{"formula": "(0001) surface of β-Si3N4 bearing 6.0 NH2 and 6.0 NH per square nanometer", "case": "band of the antisymmetric N-H stretch of weakly hydrogen-bonded NH2 bonded to Si (2 modes per cell) at the reacting site after the step N-H* + Si(nPr)Cl3 → N-Si(nPr)Cl2* + HCl, computational cell 1.5 nm² in area", "xc": "rev-vdW-DF2", "remark": "the product may have lower forms", "⟨d⟩ of the stretching bonds [Å]": 1.020}
{"formula": "Zr(NMe2)4 adsorbed on hydroxylated anatase TiO2(001), with 4.7 terminal OH per nm²", "case": "molecularly adsorbed at 0.78 per nm²", "xc": "rev-vdW-DF2//r2SCAN+rVV10", "remark": "not checked against measurements; the real surface's reconstruction is left out; at best metastable, as a reacted form is lower in r2SCAN+rVV10", "adsorbate binding energy Eb (more negative = stronger binding) [eV]": -1.46}
{"formula": "nitrided SiO2 on Si0.75Ge0.25(110) strained to Si", "case": "Si atom (bonded to 1 N at 1.81 Å, 2 Si at 2.32 to 2.44 Å and 1 Ge at 2.55 Å; 0.5 Å into the Si0.75Ge0.25 from the interface) in a stack", "xc": "r2SCAN ΔSCF on HSE06 geometries", "remark": "atoms' shifts narrowly missed their lab check; one small model of the interface; the frozen core made Si's shifts 12% too large in test molecules", "core-level shift (CLS) of Si 2p from its mean binding energy at interior sites of the Si0.75Ge0.25 [eV]": 1.03}
{"formula": "diamond cubic elemental silicon", "sg": "Fd-3m, cubic", "case": "Au_Si-H_i associate, charge -1, spin 1/2, about C1 symmetry, nucleus: Si with 3 Si at 2.31 to 2.36 Å, 1 Au at 2.43 Å and 1 H at 2.55 Å, 3.91 Å from the atom with the most spin", "xc": "HSE", "∫(ρ↑ − ρ↓) dV over the atom's Voronoi cell [electrons]": 0.160, "integrated s spin density inside the atomic PAW sphere [electrons]": 0.009, "p contribution to the site's PAW-sphere spin magnetisation [electrons]": 0.062, "integrated d spin density inside the atomic PAW sphere [electrons]": 0.001}
{"formula": "SnPd2", "sg": "Pnma, orthorhombic", "case": "r2SCAN cell and atomic positions, with c > a > b", "xc": "r²SCAN", "specific Sharvin conductance, (001) plane [×10¹⁵ S/m²]": 0.465, "specific Sharvin conductance, (100) plane [×10¹⁵ S/m²]": 0.546, "specific Sharvin conductance, (010) plane [×10¹⁵ S/m²]": 0.578, "specific Sharvin conductance, (110) plane [×10¹⁵ S/m²]": 0.577, "specific Sharvin conductance, (101) plane [×10¹⁵ S/m²]": 0.505, "specific Sharvin conductance, (011) plane [×10¹⁵ S/m²]": 0.554}
{"formula": "N2 on unpassivated NiSi(010) in Pnma notation (short axis = b)", "case": "molecularly adsorbed at 0.89 per nm²", "xc": "vdW-DF2", "remark": "not checked against measurements; the thin slab distorts; the surface is metastable, as it has a lower form", "adsorbate binding energy Eb (more negative = stronger binding) [eV]": -0.11}
{"formula": "an isolated pair of neutral Mn and Cd atoms", "case": "lowest electronic state found, spin-unrestricted", "xc": "scalar-relativistic r2SCAN", "⟨S²⟩ at 2.2 Å": 9.06, "⟨S²⟩ at 2.4 Å": 8.79, "⟨S²⟩ at 2.6 Å": 8.78, "⟨S²⟩ at 2.8 Å": 8.78, "⟨S²⟩ at 3 Å": 8.79}
{"formula": "Al/Ir-terminated IrAl(110) with adsorbed O2", "xc": "r2SCAN+rVV10//rev-vdW-DF2", "remark": "the same calculation in rev-vdW-DF2 missed its lab check; some starts fell apart, so it may be short-lived", "adsorption energy ΔE_ads (exothermic negative) [eV]": -1.20, "ΔEf [H2O(g)/H2(g) reference] [eV]": 3.77}
{"formula": "gas-phase EI fragmentation TiF2(OH)2 + e⁻ → [TiF(OH)2]⁺ + F + 2e⁻", "xc": "B2GP-PLYP-D3(BJ)//ωB97X-D3(BJ)", "remark": "not checked against measurements", "thermochemical threshold at 0 K [eV]": 13.64}
{"formula": "quartz (silicon(IV) oxide)", "sg": "P3221, trigonal", "case": "Mg_Si-H_i associate, μ_tot(q = +2) = 1 μB, μ_tot(q = +1) = 0 μB", "xc": "HISS", "remark": "it has rearranged away from the named sites; the same atoms are lower as another defect; such values missed their lab check", "vertical emission energy for recombination of a conduction band electron with the defect in charge state +2 [eV]": 6.13, "vertical photoionisation energy for hole release from charge state +2 [eV]": 2.84}
{"formula": "bare silicon (001) wafer surface, 2×1 reconstructed", "case": "reaction SiH3CH3(g) → SiH2CH3* + H* (dissociative adsorption; SiH2CH3 goes to the C atom and H to the Si atom) at the two atoms of one dimer (bare Si and bare C), slab model with a 2.36 nm² lateral cell", "xc": "HSE06-D3(BJ)//r2SCAN+rVV10", "remark": "r2SCAN+rVV10 missed its lab check on barriers", "ΔE‡ (from the adsorbed state) [eV]": 0.05, "relative energy of the transition state (zero = separated reactants) [eV]": -0.51, "barrier for the reverse reaction [eV]": 2.01, "overall energy barrier (largest rise from any state to a later one) [eV]": 0.05}
{"formula": "zinc-blende Si0.5Ge0.5", "sg": "F-43m, cubic", "case": "V_Si-H_i associate, alloy with ordered site occupancies, energetically preferred defect structure taken separately for each charge", "xc": "DD-r2SCAN", "remark": "not checked against measurements", "lowest eigenvalue of the elastic dipole tensor in charge state 0 (positive for lattice expansion) [eV]": -12.9, "intermediate eigenvalue of the elastic dipole tensor in charge state 0 (positive for lattice expansion) [eV]": -0.7, "largest principal value of the elastic dipole tensor in charge state 0 (positive for lattice expansion) [eV]": 4.3}
{"formula": "Si(GeH3)Cl3⁻(g) → SiCl3(g) + GeH3⁻(g)", "xc": "ωB97M-V//ωB97X-D3(BJ)", "remark": "not checked against measurements", "fragmentation energy at 0 K [eV]": 2.14}
{"formula": "reaction Ru(C6H6)(tmm)(g) + 17/6 chd(g) → Ru(s) + 23/6 C6H6(g) + 2 C2H4(g) + 11/6 H2(g)", "case": "chd: 1,3-cyclohexadiene, tmm: trimethylenemethane", "xc": "optB88-vdW//rev-vdW-DF2", "remark": "this method missed its lab check, putting depositions too far uphill", "reaction energy (electronic) [eV]": -1.93, "reaction free energy at 200 °C with each gas at 1 bar [eV]": -4.87, "reaction free energy at 300 °C with each gas at 1 bar [eV]": -5.38, "reaction free energy at 400 °C with each gas at 1 bar [eV]": -5.90}
{"formula": "amorphous indium gallium zinc oxide with an atomic ratio of In:Ga:Zn = 10:1:1", "case": "O atom (bonded to 3 In and 1 Zn; 3.35 Å from the defect) at an O vacancy holding two H (charge 0; as two H on metals; the missing O was bonded to 3 In and 1 Zn; nearest metals In at 2.1 Å, In at 2.2 Å, Zn at 2.3 Å, In at 3.1 Å and In at 3.2 Å)", "xc": "r²SCAN", "remark": "such values missed their lab check; a learned potential made the glass", "¹⁷O C_Q [MHz]": 1.97, "electric field gradient asymmetry parameter": 0.42}
{"formula": "amorphous indium gallium zinc oxide with an atomic ratio of In:Ga:Zn = 1:1:4", "case": "O atom (bonded to 1 Ga and 3 Zn; 2.68 Å from the defect) at an O vacancy holding two H (charge 0; as two H on metals; the missing O was bonded to 2 Ga and 1 Zn; nearest metals Zn at 1.9 Å, Ga at 1.9 Å, Ga at 2.1 Å, Ga at 3.0 Å and Ga at 3.1 Å)", "xc": "r²SCAN", "remark": "such values missed their lab check; a learned potential made the glass; includes a lasting rearrangement of the glass", "¹⁷O C_Q [MHz]": 1.87, "electric field gradient asymmetry parameter": 0.73}
{"formula": "amorphous InGaZnO4", "case": "In atom (bonded to 6 O; 3.41 Å from the defect) at an O vacancy holding one H (charge +1; as H on metal; the missing O was bonded to 1 In and 3 Ga; nearest metals Ga at 2.0 Å, Ga at 2.3 Å, Ga at 2.4 Å, In at 2.5 Å and Ga at 3.7 Å)", "xc": "HSE06 on r2SCAN geometries", "remark": "such values missed their lab check, which had only other elements; a learned potential made the glass; the sign means little, as η is near 1", "QCC C_Q for In-115 [MHz]": 184}
{"formula": "Al substituting for Zr paired with an O vacancy at the 180° domain wall on (100) in polar orthorhombic (Pca2₁) ZrO2", "case": "with the tetragonal pattern reversed and the polar layers in register, charge +1, defect at (0, 0, 0) and (0.25, -0.25, 0.25) of the non-polar parent's cell, 3-fold O site, one defect per 51 Å² of wall, wall moving with oxygen crossing the cation plane", "xc": "HSE06 on r2SCAN+rVV10 geometries", "remark": "not checked against measurements", "energy barrier for moving the defect-free domain wall over the same wall area [eV]": 0.079}
{"formula": "aqueous [Cu(C2O4)2(H2O)]²⁻", "case": "square pyramidal, doublet, ligand bound by 4 carboxyl O; ligand, in any protonation state: oxalate", "xc": "ωB97M-V/SMD//B3LYP-D4 with 12 explicit outer waters", "net IAO charge on the outer-sphere waters [e]": -0.37}
{"formula": "gaseous MoCp(OMe)2", "case": "name: (cyclopentadienyl)dimethoxomolybdenum", "xc": "ωB97M-V//ωB97X-D3(BJ)", "remark": "spin-contaminated", "energy of the optimised cation relative to the vertically ionised molecule [eV]": -0.50}
{"formula": "HF-dosed m-ZrO2(-111), initially clean, at an uptake of 3.0 HF nm⁻²", "case": "periodic surface cell, 1.33 nm² in area", "xc": "r2SCAN+rVV10", "remark": "a rebuilt layer, which a real surface needn't reach; from a provisional projection", "⟨ICOHP⟩ of H–O bonds, added H bound to 1 O [eV]": -9.14, "⟨ICOBI⟩(H–O), added H, CN_O = 1": 0.76}
{"formula": "Ir5 cluster adsorbed on the clean (-111) surface of monoclinic HfO2", "case": "lowest-energy isomer identified, without surface reaction", "xc": "r2SCAN+rVV10", "remark": "this method missed its lab check; rests on an intact structure that is metastable against reacting with the surface", "−E_form per atom of the adsorbed cluster, relative to isolated adatoms (positive = stable) [eV]": 2.09, "energy to remove one atom from the cluster as an isolated adatom [eV]": 2.75, "splitting energy into 3-atom + 2-atom adsorbed clusters [eV]": 2.89}
{"formula": "interstitial oxygen in amorphous indium gallium oxide (In:Ga = 1:1)", "case": "at a site where it rests at charge 0 as a peroxide ion, with O bonded to Ga at 1.97 Å, In at 2.23 Å, In at 2.53 Å, and O bonded to Ga at 1.85 Å, In at 2.34 Å", "xc": "HISS", "remark": "a learned potential made the glass; not checked against measurements, and a related check on crystals missed; a single hole may be bound too weakly; one site in one model", "charge-state transition level (0/-) under the CBM [eV]": 0.26, "charge-state transition level (-/2-) under the CBM [eV]": 2.28, "charge-state transition level (0/-) referenced to the VBM [eV]": 3.28, "charge-state transition level (-/2-) referenced to the VBM [eV]": 1.25}
{"formula": "cuprite red copper oxide", "case": "point defect Cr_Cu", "xc": "r2SCAN with HSE06 band edges", "remark": "this method missed its lab check on levels", "0–0 transition energy for electron capture starting from charge state +1 [eV]": 1.02, "structural relaxation energy after a defect of charge +1 captures an electron [eV]": 0.07, "emission bandwidth at 300 K for electron capture by a center of charge +1 [eV]": 0.14}